First-principles data

Crystal & Symmetry & System & Functional & Result \\
\hline
Nb$_{2}$TaZrN$_{4}$ & P4mm, #99 & - & DFT-PBEsol & near-Fermi-level density of states (DOS, window half-width ≈ 0.2 eV) 0.425 states/eV per atom; polycrystalline shear modulus in the Voigt-Reuss-Hill approximation 151.7 GPa; Hill-averaged Young's modulus 392.9 GPa; stiffness matrix element C11 527.3 GPa; stiffness matrix element C12 282.3 GPa; stiffness matrix element C13 170.9 GPa \\
Ag$_{3}$ZrSc$_{2}$ & P4/mmm, #123 & lattice parameters set to Sc$_{2}$ZrPd$_{3}$ values & DFT-r2SCAN & near-Fermi-level density of states (DOS, window half-width ≈ 0.2 eV) 0.879 states/eV per atom; intraband plasma frequency ω$_{p}$ (isotropic average) 4.884 eV; in-plane Drude plasma frequency 5.119 eV; intraband plasma frequency ω$_{p}$ (E ∥ c) 4.378 eV; (ρλ)_avg over directions 9.203 10⁻¹⁶ Ω m²; basal-plane ρλ 8.360 10⁻¹⁶ Ω m² \\